Calculations on Sr2Au2PSb (space group Amm2, No. 38) with r²SCAN+D4 yield a density of states within about 0.4 eV of the Fermi level of 0.179 states/eV per atom.